First-principles data

At the LAK on r2SCAN geometries level, an O atom (bonded to 3 In; to 4 In without the defect; 2.70 Å from the defect) at an O vacancy holding one H (charge -1; as H on metal; the missing O was bonded to 4 In; nearest metals In at 2.0 Å, In at 2.2 Å, In at 2.4 Å, In at 2.6 Å and Ga at 3.4 Å) in a-InGaO (In:Ga = 2:1) (remark: such values missed their lab check; a learned potential made the glass; it may ionize in a larger cell; metals trap two of the electrons, and in HSE06 such forms are almost never as stable as charge +1; includes a lasting rearrangement of the glass) shows a quadrupole coupling C_Q of ¹⁷O of 4.02 MHz. According to LAK on r2SCAN geometries, an O atom (bonded to 1 In, 2 Ga and 1 Zn; 3.29 Å from the defect) at interstitial H (charge +1; as a hydroxyl; nearest metals In at 2.4 Å, In at 2.6 Å, Ga at 3.0 Å, In at 3.1 Å and In at 3.3 Å) in In-Ga-Zn oxide (amorphous, 3:2:1 metal atomic ratio) (remark: such values missed their lab check; a learned potential made the glass) has a quadrupole coupling C_Q of ¹⁷O of 3.52 MHz. At the r2SCAN level, an O atom (bonded to 3 Ga; 1.92 Å from the defect) at interstitial H (charge -1; as a hydroxyl; nearest metals Ga at 2.5 Å, Ga at 2.5 Å, Ga at 2.5 Å, Zn at 2.6 Å and Ga at 3.2 Å) in a-GaZnO (Ga:Zn = 5:1) (remark: such values missed their lab check; a learned potential made the glass; metals trap two of the electrons) shows a quadrupole coupling C_Q of ¹⁷O of 3.67 MHz and a field-gradient asymmetry η of 0.73. At the r2SCAN with semicore states level, an O atom (bonded to 4 In at 2.07 to 2.37 Å) in a-InZnO (In:Zn = 5:1) (defect-free, quenched sample 4) (remark: such values missed their lab check; a learned potential made the glass) shows a quadrupole coupling C_Q of ¹⁷O of 2.18 MHz. According to r2SCAN, an O atom (bonded to 1 Ga and 2 Zn; 3.44 Å from the defect) at interstitial H (charge -1; as a hydroxyl; nearest metals Zn at 2.4 Å, Zn at 2.4 Å, In at 2.6 Å, In at 2.7 Å and Ga at 3.1 Å) in In-Ga-Zn oxide (amorphous, 5:1:6 metal atomic ratio) (remark: such values missed their lab check; a learned potential made the glass; it may ionize in a larger cell; metals trap two of the electrons, and in HSE06 such forms are almost never as stable as charge +1) has a quadrupole coupling C_Q of ¹⁷O of 3.32 MHz and a field-gradient asymmetry η of 0.82. At the HSE06 on r2SCAN geometries level, an O atom (bonded to 1 In and 3 Zn; 3.41 Å from the defect) at interstitial H (charge -1; as H on metal; nearest metals Zn at 1.6 Å, Zn at 1.7 Å, In at 2.8 Å, Zn at 2.8 Å and Zn at 3.3 Å) in a-InZnO (In:Zn = 1:2) (remark: such values missed their lab check; a learned potential made the glass; usually not the lowest form at this charge) shows a quadrupole coupling C_Q of ¹⁷O of 1.02 MHz. According to HSE06 on r2SCAN geometries, an O atom (bonded to 3 In; 2.89 Å from the defect) at interstitial H (charge -1; as a hydroxyl; nearest metals In at 2.6 Å, In at 2.7 Å, In at 2.7 Å, In at 2.9 Å and In at 3.5 Å) in amorphous In$_{2}$O$_{3}$ (remark: such values missed their lab check; a learned potential made the glass; it may ionize in a larger cell; metals trap two of the electrons, and in HSE06 such forms are almost never as stable as charge +1; includes a lasting rearrangement of the glass) has a quadrupole coupling C_Q of ¹⁷O of 5.80 MHz. According to LAK on r2SCAN geometries, an O atom (bonded to 1 Ga and 2 Zn; 3.45 Å from the defect) at an O vacancy (charge 0; the missing O was bonded to 2 Ga and 1 Zn; nearest metals Ga at 1.5 Å, Ga at 1.6 Å, Zn at 2.4 Å, Zn at 3.1 Å and Ga at 3.2 Å) in a-GaZnO (Ga:Zn = 2:1) (remark: such values missed their lab check; a learned potential made the glass) has a quadrupole coupling C_Q of ¹⁷O of 4.14 MHz. According to HSE06 on r2SCAN geometries, an O atom (bonded to 2 Ga and 1 Zn; 3.06 Å from the defect) at an O vacancy (charge +2; the missing O was bonded to 2 Ga and 1 Zn; nearest metals Ga at 2.0 Å, Ga at 2.1 Å, Zn at 2.5 Å, Ga at 3.3 Å and Ga at 3.4 Å) in a-GaZnO (Ga:Zn = 1:1) (remark: such values missed their lab check; a learned potential made the glass) has a quadrupole coupling C_Q of ¹⁷O of 6.01 MHz. At the LAK on r2SCAN geometries level, an O atom (bonded to 1 In and 2 Ga; 3.90 Å from the defect) at an O vacancy holding one H (charge +1; as H on metal; the missing O was bonded to 3 Ga; nearest metals Ga at 1.5 Å, Ga at 1.9 Å, Ga at 3.4 Å, Ga at 3.6 Å and Ga at 3.6 Å) in amorphous In-Ga oxide (In:Ga = 1:5) (remark: such values missed their lab check; a learned potential made the glass; includes a lasting rearrangement of the glass) shows a quadrupole coupling C_Q of ¹⁷O of 5.38 MHz. According to r2SCAN with semicore states, an O atom (bonded to 3 Ga at 1.83 to 1.91 Å) (the 4th highest in coupling of 5 such) in amorphous Ga$_{2}$O$_{3}$ (defect-free, quenched sample 5) (remark: such values missed their lab check; a learned potential made the glass) has a quadrupole coupling C_Q of ¹⁷O of 5.73 MHz. According to LAK on r2SCAN geometries, an O atom (bonded to 2 In and 1 Ga; 3.00 Å from the defect) at an O vacancy (charge 0; the missing O was bonded to 1 In and 2 Ga; nearest metals Ga at 1.2 Å, In at 2.2 Å, Ga at 2.6 Å, Ga at 2.8 Å and Ga at 3.5 Å) in a-InGaO (In:Ga = 1:2) (remark: such values missed their lab check; a learned potential made the glass) has a quadrupole coupling C_Q of ¹⁷O of 4.06 MHz. At the HSE06 on r2SCAN geometries level, an O atom (bonded to 1 Ga and 2 Zn; 2.54 Å from the defect) at an O vacancy holding one H (charge +1; as H on metal; the missing O was bonded to 2 Ga and 1 Zn; nearest metals Ga at 1.8 Å, Ga at 1.8 Å, Zn at 2.6 Å, Zn at 3.2 Å and Ga at 3.4 Å) in In-Ga-Zn oxide (amorphous, 1:3:6 metal atomic ratio) (remark: such values missed their lab check; a learned potential made the glass) shows a quadrupole coupling C_Q of ¹⁷O of 4.38 MHz. According to r2SCAN with semicore states, an O atom (bonded to 3 In and 1 Ga at 2.02 to 2.37 Å) in a-InGaO (In:Ga = 3:1) (defect-free, quenched sample 6) (remark: such values missed their lab check; a learned potential made the glass) has a quadrupole coupling C_Q of ¹⁷O of 2.46 MHz. According to r2SCAN, an O atom (of a hydroxyl; neighbours Ga at 1.89 Å (which has 4 O), Zn at 2.03 Å (4 O); H at 0.999 Å; 1.0 Å from the defect) at interstitial H (charge +1; as a hydroxyl; nearest metals Ga at 2.4 Å, Zn at 2.4 Å, Zn at 2.5 Å, Zn at 2.9 Å and Zn at 3.0 Å) in a-GaZnO (Ga:Zn = 1:2) (remark: such values missed their lab check; a learned potential made the glass; includes a lasting rearrangement of the glass) has a quadrupole coupling C_Q of ¹⁷O of 6.60 MHz and a field-gradient asymmetry η of 0.46. According to r2SCAN, an O atom (bonded to 2 In, 1 Ga and 1 Zn; 3.25 Å from the defect) at interstitial H (charge -1; as a hydroxyl; nearest metals Zn at 2.6 Å, In at 2.8 Å, Ga at 2.8 Å, In at 2.8 Å and Zn at 2.9 Å) in In-Ga-Zn oxide (amorphous, 3:1:2 metal atomic ratio) (remark: such values missed their lab check; a learned potential made the glass; it may ionize in a larger cell; metals trap two of the electrons, and in HSE06 such forms are almost never as stable as charge +1) has a quadrupole coupling C_Q of ¹⁷O of 1.10 MHz and a field-gradient asymmetry η of 0.74. At the r2SCAN with semicore states level, an O atom (bonded to 3 In at 2.08 to 2.22 Å) in amorphous In-Ga-Zn oxide (In:Ga:Zn = 10:1:1) (defect-free, quenched sample 6) (remark: such values missed their lab check; a learned potential made the glass) shows a quadrupole coupling C_Q of ¹⁷O of 4.20 MHz. At the HSE06 on r2SCAN geometries level, an O atom (bonded to 3 In; 3.87 Å from the defect) at interstitial H (charge -1; as H on metal; nearest metals In at 1.8 Å, Zn at 1.9 Å, Ga at 2.7 Å, Zn at 2.8 Å and In at 3.6 Å) in In-Ga-Zn oxide (amorphous, 2:1:2 metal atomic ratio) (remark: such values missed their lab check; a learned potential made the glass; usually not the lowest form at this charge; includes a lasting rearrangement of the glass) shows a quadrupole coupling C_Q of ¹⁷O of 4.74 MHz. According to r2SCAN, an O atom (neighbours In at 2.08 Å (which has 5 O), In at 2.09 Å (4 O), In at 2.18 Å (6 O); 2.61 Å from the defect) at an O vacancy (charge 0; the missing O was bonded to 3 In and 1 Zn; nearest metals In at 1.7 Å, Zn at 1.9 Å, In at 2.5 Å, In at 2.6 Å and In at 3.2 Å) in amorphous In-Ga-Zn oxide (In:Ga:Zn = 2:1:3) (remark: such values missed their lab check; a learned potential made the glass; includes a lasting rearrangement of the glass) has a quadrupole coupling C_Q of ¹⁷O of 3.67 MHz and a field-gradient asymmetry η of 0.60. According to r2SCAN with semicore states, an O atom (bonded to 1 In and 2 Ga at 1.85 to 2.11 Å) in a-InGaO (In:Ga = 1:1) (defect-free, quenched sample 8) (remark: such values missed their lab check; a learned potential made the glass) has a quadrupole coupling C_Q of ¹⁷O of 6.25 MHz. According to LAK on r2SCAN geometries, an O atom (bonded to 1 In and 2 Ga at 1.85 to 2.09 Å) in In-Ga-Zn oxide (amorphous, 1:4:1 metal atomic ratio) (defect-free, quenched sample 3) (remark: such values missed their lab check; a learned potential made the glass) has a quadrupole coupling C_Q of ¹⁷O of 5.17 MHz. At the LAK on r2SCAN geometries level, an O atom (bonded to 1 In and 3 Zn; 3.39 Å from the defect) at an O vacancy with one H 2.3 Å away (charge -1; as H on metal; the missing O was bonded to 1 In and 4 Zn; the metals nearest to the vacant site are Zn at 1.5 Å, Zn at 1.7 Å, Zn at 2.0 Å, Zn at 2.4 Å and In at 2.4 Å) in a-InZnO (In:Zn = 1:5) (remark: such values missed their lab check; a learned potential made the glass; it may ionize in a larger cell; metals trap two of the electrons, and in HSE06 such forms are almost never as stable as charge +1) shows a quadrupole coupling C_Q of ¹⁷O of 1.96 MHz. At the r2SCAN with semicore states level, an O atom (bonded to 1 In and 2 Ga at 1.84 to 2.39 Å) in In-Ga-Zn oxide (amorphous, 1:2:1 metal atomic ratio) (defect-free, quenched sample 6) (remark: such values missed their lab check; a learned potential made the glass) shows a quadrupole coupling C_Q of ¹⁷O of 5.41 MHz. According to HSE06 on r2SCAN geometries, an O atom (bonded to 4 Zn; 3.61 Å from the defect) at an O vacancy holding one H (charge +1; as H on metal; the missing O was bonded to 1 In, 1 Ga and 2 Zn; nearest metals Ga at 1.8 Å, Zn at 2.2 Å, In at 2.5 Å, Zn at 2.9 Å and Ga at 3.2 Å) in amorphous In-Ga-Zn oxide (In:Ga:Zn = 1:1:2) (remark: such values missed their lab check; a learned potential made the glass) has a quadrupole coupling C_Q of ¹⁷O of 3.17 MHz.